crystal  case  functional  remark  Gibbs energy change at 25 °C on going from the structure at the foot of the ωB97M-V barrier to the one at its top [kJ mol⁻¹]
Si-Si bond oxidation in an aqueous medium with HO₂⁻ as the oxidant (silicon represented by a Si(SiH₃)F₂-SiH₃ cluster)  1 M etchant, +2 explicit H2O, multi-step oxidation  B3LYP-D4/C-PCM  this method missed its lab check  16.3
H₃O⁺-assisted hydrolysis of the Hf–N bond of HfF₃-NH₂ (a model cluster for the oxidized hafnium nitride surface) in water  explicit solvation by 3 extra waters, 1 molar etchant, hydrolytic mechanism  B3LYP-D4/C-PCM  this method missed its lab check; the metal has fewer neighbors than in many solids, so may react far more easily than its film; the metal may hold too few waters; ωB97M-V's barriers on metals are below measured ones  57.0
aqueous-phase scission of the silicon–germanium bond in Si(OH)₂F-GeH₃ (a molecular model for SiGe) by the HF₂⁻ ion  explicit solvation by 3 further H2O, 1 mol dm⁻³ etchant, by an associative mechanism  B3LYP-D4/C-PCM  this method missed its lab check; ωB97M-V's barriers for Ge and SiGe are far above those from measured etch rates  61.7
the aqueous cleavage of the Si-O bond of SiF3-OSiH3 (a cluster model of SiO2) by NH2OH (by its O)  3 further explicit waters, etchant at 1 mol/L, associative path  B3LYP-D4/C-PCM  this method missed its lab check  41.4
the aqueous oxidation of the Si-H bond of Si(SiH3)3-H (a cluster model of silicon) by HOCl  3 further explicit waters, etchant at 1 mol/L, one-step oxidation  B3LYP-D4/C-PCM  this method missed its lab check; only the oxidant's O transfer was searched, and its Cl transfer may be much faster  114.8
aqueous cleavage of the Si-H bond of Si(OSiH3)3-H (a cluster model of silicon's native oxide) by water (helped by ethylenediamine)  explicit solvation by 3 further H2O, 1 mol dm⁻³ etchant, by an associative mechanism  B3LYP-D4/C-PCM  this method missed its lab check  62.3
aqueous Si-O bond rupture in the Si(NH₂)(OH)₂-OSiH₃ cluster model of Si oxynitride with H₃PO₄ and H₃O⁺ as co-reactants  microsolvated by 3 additional H2O, c(preassociated etchant) = 1 mol/L, associative path  B3LYP-D4/C-PCM  this method missed its lab check; B3LYP-D4 and ωB97M-V disagree, so the saddle may be misplaced  79.3
oxidation of the Si–H bond in SiH(OH)₂-H by peracetic acid in aqueous solution  1 M etchant, +3 explicit H2O, multi-step oxidation  B3LYP-D4/C-PCM  this method missed its lab check  77.4
aqueous Si–Si hydrolysis of the silicon model cluster SiF₃–SiH₂F  associative reaction in pure water with 3 more waters included explicitly  B3LYP-D4/C-PCM  this method missed its lab check  86.8
Si-Si bond cleavage in SiH(OH)₂-SiH₃ (a cluster model of silicon) by NH₂O⁻ in aqueous solution  explicit solvation by 3 further H2O, 1 mol dm⁻³ etchant, by an associative mechanism  B3LYP-D4/C-PCM  this method missed its lab check  45.7
the aqueous cleavage of the Si-O bond of Si(CH2OH)(OH)2-OSiH3 (a cluster model of a low-k film or a silane's monolayer) by H3PO4  3 further explicit waters, etchant at 1 mol/L, associative path  B3LYP-D4/C-PCM  this method missed its lab check  65.4
the aqueous cleavage of the Ge-Ge bond of GeH(GeH3)(OH)-GeH3 (a cluster model of germanium) by HF with H3O⁺  3 further explicit waters, etchant at 1 mol/L, its parts already together, associative path  B3LYP-D4/C-PCM  this method missed its lab check; ωB97M-V's barriers for Ge and SiGe are far above those from measured etch rates  149.8
water-induced Ge–Se bond scission in aqueous GeH₂(OH)-SeGeH₃ (a molecular model of GeSe)  neat H₂O, direct path not via an adduct, 3 added explicit H₂O  B3LYP-D4/C-PCM  this method missed its lab check  81.9
the aqueous cleavage of the Al-N bond of Al(OH)2(H2O)-NHAl(OH)2(H2O) (a cluster model of AlN) by oxalic acid  3 further explicit waters, etchant at 1 mol/L, a path on which the metal first binds the new group  B3LYP-D4/C-PCM  this method missed its lab check; the metal has fewer neighbors than in many solids, so may react far more easily than its film; the metal may hold too few waters; ωB97M-V's barriers on metals are below measured ones; forms with a further bridge, which can be much lower, were left out  85.4
H₂PO₄⁻-mediated Si–N bond breaking in the Si(NHSiH₃)₂(NH₂)-NH₂ cluster model of silicon nitride in water  explicit solvation by 3 further H2O, 1 mol dm⁻³ etchant, by an associative mechanism  B3LYP-D4/C-PCM  this method missed its lab check; ωB97M-V's Si-N barriers are far below those from measured etch rates  34.2
aqueous oxidation of the Si-H bond of Si-H on the dimer of a nine-atom cage cut from Si(100) and capped with H (a cluster model of silicon) by H2O2 with HCl  3 additional explicit water molecules, 1 M preassociated etchant, single-step oxidation  B3LYP-D4/C-PCM  this method missed its lab check  110.1
HF-induced splitting of AlCl₂(H₂O)-PH₂ (AlP model cluster) at its Al–P bond under aqueous conditions  with 3 extra explicit water molecules and 1 M etchant, route where the new group first attaches to the metal  B3LYP-D4/C-PCM  this method missed its lab check; the metal has fewer neighbors than in many solids, so may react far more easily than its film; the metal may hold too few waters; ωB97M-V's barriers on metals are below measured ones  50.8
the aqueous oxidation of the Ge-Ge bond of GeH3-GeH3 (a cluster model of germanium) by H2O2 with NH3  3 further explicit waters, etchant at 1 mol/L, its parts already together, one-step oxidation  B3LYP-D4/C-PCM  this method missed its lab check; ωB97M-V's barriers for Ge and SiGe are far above those from measured etch rates  132.1
Ge–Si oxidation reaction between ClO⁻ and the GeH(SiH₃)(OH)–SiH₃ molecular cluster model of SiGe in aqueous solution  1 M etchant, +3 explicit H2O, multi-step oxidation  B3LYP-D4/C-PCM  this method missed its lab check; only the oxidant's O transfer was searched, and its Cl transfer may be much faster; ωB97M-V's barriers for Ge and SiGe are far above those from measured etch rates  39.7
water-induced Ge–Si bond scission in aqueous Ge(SiH₃)(OH)₂-SiH₃ (a molecular model of SiGe)  neat H₂O, direct path not via an adduct, 2 added explicit H₂O  B3LYP-D4/C-PCM  this method missed its lab check; ωB97M-V's barriers for Ge and SiGe are far above those from measured etch rates  177.5
Si-C cleavage by HF(aq) in Si(OH)₃-CH₂Si(OH)₃ (cluster model for SiC or SiCO)  explicit solvation by 3 further H2O, 1 mol dm⁻³ etchant, by an associative mechanism  B3LYP-D4/C-PCM  this method missed its lab check  146.5
aqueous cleavage of the Ti-N bond of Ti(OOH)(OH)2-NHTi(OH)3 (a cluster model of titanium nitride in peroxide) by F⁻  with 3 extra explicit water molecules and 1 M etchant, route where the new group first attaches to the metal  B3LYP-D4/C-PCM  this method missed its lab check; the metal has fewer neighbors than in many solids, so may react far more easily than its film; the metal may hold too few waters; ωB97M-V's barriers on metals are below measured ones; forms with a further bridge, which can be much lower, were left out  4.7
water-induced Ge–Si bond scission in aqueous GeH₂(SiH₃)-SiH₃ (a molecular model of SiGe)  neat H₂O, direct path not via an adduct, 2 added explicit H₂O  B3LYP-D4/C-PCM  this method missed its lab check; ωB97M-V's barriers for Ge and SiGe are far above those from measured etch rates  215.8
aqueous OH⁻ attack breaking the Si-O bond of SiH₂(GeH₃)-OH (SiGe cluster model)  explicit solvation by 3 further H2O, 1 mol dm⁻³ etchant, by an associative mechanism  B3LYP-D4/C-PCM  this method missed its lab check  64.9